With TASK on r2SCAN+rVV10 geometries, we obtain for a polar Pca2_1 Hf0.5Zr0.5O2(001) slab between the (110) faces of two molybdenum electrodes shorted together (8 cation planes, ordered alloy film, bcc Mo strained in-plane to the film, monodomain with abrupt interfaces, P from cubic fluorite, top electrode's first atomic layer swapped entirely for Ti, down-polarized (away from the top interface)) (remark: not checked against measurements) a top-interface electron barrier change from the unmodified interface of -0.60 eV. With LDA on r2SCAN+rVV10 geometries, we obtain for a shorted capacitor of wurtzite Al0.67Sc0.33N (0001) between Pt(111) electrodes (8 cation planes thick, ordered alloy with zigzag chains of the rarer cation, fcc Pt strained to fit the film, abrupt single-domain model, with Ti in place of the metal of the electrode's first plane at its top interface, polarized toward the top interface) (remark: not checked against measurements; an electrode reconstructed) a top-interface electron barrier change from the unmodified interface of -1.27 eV.